Calculated properties

scheelite-type barium tungstate (I41/a), at 1.5 GPa / HSE06 / calculated Eg (direct): 6.388 eV
Li8PoTe3 (Pm-3m) / PET-MAD-S 1.6 (machine-learned potential) / cell volume per atom: 23.4 Å³ per atom
IrLiRb2I5Br (Cm) / r2SCAN / ω_max(Γ) of the simulation cell: 284.6 cm^-1 / mixing enthalpy with respect to P-3m1 Rb2LiIrBr6 and P-3m1 Rb2LiIrI6: 0.897 meV atom⁻¹
Mn2GeS4 (I-42m) / TASK / highest spin moment of any atom: 4.216 μB; vs experimental value: Mn2GeS4 (orthorhombic, Pnma): ordered moment = 4.7 μB (for Mn, 4.2 K)
CaAl2Se4 (I-42m) / PET-OMAD-S (machine-learned potential) / wavenumber of the lowest-lying optical phonon at the Brillouin zone centre (negative if imaginary): 32.59 cm^-1
LaCaN4 (C2) / r2SCAN / cell volume per atom: 13.9 Å³ per atom
Zn2HgCdS4 (Cm), at 6 GPa / HSE06 / a-axis length: 14.38 Å / lattice constant b: 3.873 Å / lattice parameter c: 6.787 Å / volumetric mass density: 5.648 g/cm^3 / average nearest-neighbor distance ⟨dNN⟩: 2.344 Å / minimum distance from Hg to its nearest neighbors: 2.473 Å
IrSr2H5 (I4mm) / PBEsol / wavenumber of the lowest-lying optical phonon at the Brillouin zone centre (negative if imaginary): 112.6 cm^-1
CaVZnF6 (P312) / r2SCAN / cell volume per atom: 13.2 Å³ per atom
SnSTe (P63mc), -1% uniaxial strain along [1-100] / LDA / density of states within about 0.2 eV of the Fermi energy: 0.331 states/eV per atom
CsScGeBr3Cl3 (P1), on the lattice of RbScGeBr3Cl3 / LC-ωPBE / calculated electronic band gap: 9.04 eV
GaBP2 (R3m) / rev-vdW-DF2 / electron band mass: 0.32 m₀
IGZO (InGaZnO4) (R3m), -1% biaxial strain in the (10-10) plane / SOGGA11 / cell volume per atom: 12.0 Å³ per atom
Sc2Ni2Ge (Immm) / PBEsol / density of states within about 0.2 eV of the Fermi energy: 0.776 states/eV per atom / GH: 45.03 GPa / Young's modulus E in the Hill approximation: 120.8 GPa / Poisson's ratio (Voigt–Reuss–Hill average): 0.342 / longitudinal sound speed in the polycrystalline material: 5.561 km s⁻¹ / transverse acoustic velocity vT in polycrystalline form: 2.727 km s⁻¹
In4Ba3O9 (R3) / PBEsol / calculated Eg (direct): 1.804 eV
V4TeSe (Imma) / r2SCAN+D3(BJ) / density of states within about 0.4 eV of the Fermi energy: 0.769 states/eV per atom / ω_max(Γ) of the simulation cell: 331.3 cm^-1 / mixing enthalpy with respect to P4/nmm V2Se and P4/nmm V2Te: 1.307 meV atom⁻¹
FeS (P4/nmm), -1% uniaxial strain along [100] / r2SCAN+D3(BJ) / density of states within about 0.2 eV of the Fermi energy: 0.452 states/eV per atom / Fermi-surface average of vF: 3.544 10⁵ m/s / strain energy Es: 0.350 meV atom⁻¹ / uniaxial stress (tension positive): -0.772 GPa
ZnCu2Au (Pmmm) / PBEsol / ΔEf: -0.09 eV atom⁻¹
WPt2 (Immm) / v2-sregTM / density of states within about 0.2 eV of the Fermi energy: 0.559 states/eV per atom / Fermi-surface average of vF: 5.568 10⁵ m/s
Ba2GaSi5In2 (Amm2) / HSE06 (remark: doubtful: it includes the strain energy of another functional's geometry) / mixing enthalpy with respect to I4mm BaGa3In and I4mm BaSi3In: 8.323 meV atom⁻¹
Ba4PoTe3 (Pm-3m) / LDA (VWN) / harmonic mean of the directional hole effective masses: 0.348 m₀
PdSr3Ba2 (Immm) / PBEsol (remark: without LO-TO splitting) / highest-frequency Γ mode without LO–TO splitting: 141 cm^-1
PbMgSeS (I41md) / PBEsol / cell volume per atom: 23.4 Å³ per atom
HgNa2Se2 (I4/mmm), +1.6% biaxial strain in the (001) plane / MN15 / calculated electronic band gap: 3.25 eV